First-principles data

Within r2SCAN+rVV10, the band of the O-C stretch of CH3 bonded to O (mixed with the Hf-O stretch of O bonded to C and Hf; the higher in wavenumber of 2 such; one mode per cell) at the reacting site after the step O-Hf(OMe)3* + H2O → O-Hf(OH)(OMe)2* + MeOH (earlier: Hf(OMe)4 monomer binds at O-H and loses OMe as MeOH) on α-cristobalite SiO2(101) with 4.9 single silanols per nm² (1.6 nm² cell) (remark: the product may have lower forms) is found to have a mean bond distance of the stretching bonds of 1.398 Å, a Cartesian force constant of the bonded pair projected onto the bond axis of 23.2 eV/Å² and a weight of the assigned motion in the band of 77 %.